Compound  Symmetry  Case  Functional  Remark  Result
SnO2  P3121  -  DFT (LDA)  doubtful  harmonic average of the effective mass of holes over crystal directions 2.772 mₑ
cubic TiSnPb<sub>2</sub>O<sub>6</sub>  Fm-3m  -2.25% biaxial strain in the (001) plane  DFT-PBEsol  -  harmonic average of the effective mass of holes over crystal directions 0.464 mₑ; strain energy 14.37 meV/atom; average in-plane stress (tensile positive) -8.263 GPa
orthorhombic Zn<sub>3</sub>Mg<sub>2</sub>O<sub>5</sub>  Imm2  -3% uniaxial strain along [100]  DFT-PBEsol  doubtful  harmonic average of the effective mass of holes over crystal directions 0.761 mₑ
willemite-II trisilicon tetranitride  -  -3% biaxial strain in the (110) plane  GFN1-xTB (tight binding)  doubtful  harmonic average of the effective mass of holes over crystal directions 2.221 mₑ
beta-disodium disulfide  -  +3% biaxial strain in the (11-20) plane  DFT-PBEsol  doubtful  harmonic average of the effective mass of holes over crystal directions 0.861 mₑ
hexagonal MoWTe<sub>4</sub>  P-6m2  -  SCAN  -  harmonic average of the effective mass of holes over crystal directions 0.499 mₑ
orthorhombic AlInPAs  Pmm2  +2% uniaxial strain along [100], other dimensions held  PBEsol+D3(BJ)  -  harmonic average of the effective mass of holes over crystal directions 0.169 mₑ
Sn3Si7  R3m  -  r2SCAN+rVV10  doubtful: the gap is so narrow that the bands may be inverted  harmonic average of the effective mass of holes over crystal directions 0.163 mₑ